{"formula": "Mo6S7Br", "sg": "P1", "case": "close pair", "xc": "DFT-r2SCAN", "d_min(Br–Br) [Å]": 3.284}
{"formula": "Nb₂₄Te₇Br", "sg": "Pmmm, orthorhombic", "case": "middle pair", "xc": "DFT-r2SCAN", "d_min(Br–Br) [Å]": 5.258}